the gas-phase ligand exchange SiCl(CH3)3 + SiCl(CH3)3 → SiCl2(CH3)2 + Si(CH3)4 was studied in transition-state theory with Eckart tunneling on PBE0-D3(BJ)//ωB97X-D3(BJ) (remark: not checked against measurements; one step's saddle wasn't found in DFT), where its base-10 logarithm of the limiting high-pressure rate constant k∞ in cm³ molecule⁻¹ s⁻¹ at 100 °C equals -46.0, its base-10 logarithm of the limiting high-pressure rate constant k∞ in cm³ molecule⁻¹ s⁻¹ at 200 °C equals -39.5, its base-10 logarithm of the limiting high-pressure rate constant k∞ in cm³ molecule⁻¹ s⁻¹ at 300 °C equals -35.3 and its base-10 logarithm of the limiting high-pressure rate constant k∞ in cm³ molecule⁻¹ s⁻¹ at 400 °C equals -32.3.

gaseous ScCl2(OMe) (name: dichloro(methoxo)scandium) was studied in G0W0@ωB97X-D3(BJ)//ωB97X-D3(BJ) (remark: not checked against measurements), where its binding energy of occupied level 7, counted from the highest, with levels of like energy grouped equals 16.1 eV, its binding energy of occupied level 8, counted from the highest, with levels of like energy grouped equals 22.5 eV, its binding energy of occupied level 9, counted from the highest, with levels of like energy grouped equals 23.9 eV and its binding energy of occupied level 10, counted from the highest, with levels of like energy grouped equals 30.7 eV.

Within rev-vdW-DF2, the reaction Mo(CH3NCH2)(N(CH3)2)* → Mo(N(CH3)2)* + CH3NCH2* on Si-terminated Mo3Si(110) precovered with 14.8 Si per nm² (1.35 nm² surface supercell) (remark: the layer has a lower arrangement that the search missed; the saddle has no imaginary mode on a rigid slab) is found to have a stretched Mo-N bond length in the TS geometry (bond breaking) of 3.62 angstrom, a q_Bader(ads) at the TS of -1.05 e and a ZPVE correction to the forward barrier height of -0.04 eV.

Within transition-state theory on RPBE with PBEsol's prefactor, a single Si adatom on Rh(111) (remark: the same calculation in r2SCAN+rVV10 missed its lab check on barriers) is found to have a hop frequency per pathway in the easiest direction at 25 °C of 3.9e+07 s⁻¹, a hop frequency per pathway in the easiest direction at 100 °C of 4.2e+08 s⁻¹, a hop frequency per pathway in the easiest direction at 250 °C of 6.2e+09 s⁻¹ and a hop frequency per pathway in the easiest direction at 400 °C of 2.8e+10 s⁻¹.